Computed values

A neutral Ta-on-Mo antisite defect (Ta_Mo) (site 1 of 4) in TaMo15 [Pm-3m] (32-atom supercell) was studied in r2SCAN+SOC, where its N(E) within ~0.4 eV of EF equals 0.518 states/eV per atom.
The (100) face of MnNi5 [Cmmm] (film thickness 7.0 Å) was studied in GGA-PBEsol (remark: doubtful), where its spin polarisation in the vicinity of the Fermi level equals -45.93 %.
Within r²SCAN, NbFe3Ga2 [P-3m1] is found to have a theoretical energy gap of 0.00 eV.
Within BEEF-vdW, a neutral H interstitial defect (H_i) in ordered Hf0.75Zr0.25C [P4/mmm] (32-atom supercell) is found to have a N(E) within ~0.4 eV of EF of 0.146 states/eV per atom.